First-principles data

Task: estimate the r²SCAN+rVV10 result for Ta(NtBu)(NEt2)3 adsorbed on Si(111), with one CH3 on each top Si atom (0.65 intact molecules per nm²).
Answer: shortest nonbonded H···H distance between adsorbate and surface 2.24 angstrom

Q: What does r²SCAN+rVV10 give for RuCp2 adsorbed on β-Si3N4(10-10) with 4.5 NH2 and 4.5 NH per nm² (0.76 intact molecules per nm²)?
A: The shortest nonbonded H···H distance between adsorbate and surface is 2.03 angstrom and the largest Δr(Ru–C) upon adsorption is 0.011 angstrom.